Computed values

When Ga<sub>3</sub>NiLu<sub>2</sub> in Cm is calculated with r2SCAN, the E<sub>f</sub> is -0.67 eV/atom.
When MoNi in P21/m (no spin) is calculated with r2SCAN, the calculated density is 9.97 g/cm³, the cohesive energy E<sub>c</sub> is 5.14 eV/atom and the N(E<sub>F</sub>) is 0.889 per eV per atom.
When AlCdBTe<sub>4</sub> in I-4 is calculated with HSEsol, the calculated band gap E<sub>g</sub> is 1.96 eV.
When KScS<sub>2</sub>O<sub>8</sub> in P-3 is calculated with r2SCAN, the E<sub>f</sub> is -2.21 eV/atom.
When CuScTe2 in P3m1 is calculated with r2SCAN, the calculated density is 5.82 g/cm³, the energy relative to competing phases is 32 meV per atom and the cohesive energy E<sub>c</sub> is 4.01 eV/atom.
When WHf<sub>2</sub>O<sub>7</sub> in P-3 is calculated with PBE, the total magnetic moment per atom is 0.00 Bohr magnetons per atom.
When Al<sub>3</sub>GaTe<sub>6</sub> in P1 is calculated with r2SCAN+rVV10, the calculated density is 4.79 g/cm³, the energy relative to competing phases is 7 meV per atom and the cohesive energy E<sub>c</sub> is 3.41 eV/atom.
When Au<sub>3</sub>Cs<sub>5</sub>TeO<sub>3</sub> in P-3m1 is calculated with r2SCAN, the cell volume per atom is 34.3 Å³/atom.
When barium zincate in I-42d is calculated with DD-r2SCANH with spin-orbit coupling, the calculated band gap E<sub>g</sub> is 4.97 eV.
When CrKP<sub>2</sub>S<sub>7</sub> in C2 is calculated with PBE, the maximum local moment m<sub>max</sub> is 2.60 μB, the μ_0M_s is 0.00 T and the magnetic energy difference ΔE = E<sub>other</sub> − E<sub>FM</sub> (lowest-energy other order) is -9 meV per magnetic atom.
We ran r2SCAN on Pt<sub>3</sub>Mg<sub>5</sub>Pr in Amm2 and found that its smallest principal plasma frequency is 3.62 eV, its maximum directional plasma frequency ω<sub>p</sub>,max is 4.76 eV, its rms electron velocity at the Fermi level is 5.70 10⁵ m/s, its resistivity × mean free path (ρλ) is 16.9 10⁻¹⁶ Ω m², its resistivity–mean free path product along the most favorable axis is 14.5 10⁻¹⁶ Ω m² and its ρλ figure of merit along the least favorable axis is 21.9 10⁻¹⁶ Ω m².
When ScAlSi in P4/nmm is calculated with r2SCAN, the E<sub>f</sub> is -0.52 eV/atom.
We ran r2SCAN on InAgLa<sub>2</sub> in P4/mmm and found that its total magnetic moment per atom is 0.12 Bohr magnetons per atom.
We ran PBE on MnGeTe<sub>2</sub> in R-3m and found that its calculated density is 6.20 g/cm³, its energy relative to competing phases is 98 meV per atom, its cohesive energy E<sub>c</sub> is 3.17 eV/atom and its N(E<sub>F</sub>) is 0.03 per eV per atom.
We ran r2SCAN+U on Fe<sub>2</sub>LuO<sub>4</sub> in P1 and found that its calculated density is 6.74 g/cm³ and its energy relative to competing phases is 42 meV per atom.
We ran a fit to the RPA's screening (on r2SCAN's bands) on Tl<sub>3</sub>SbSe<sub>3</sub> in R3m and found that its inverse screening length μ is 1.16 Å⁻¹.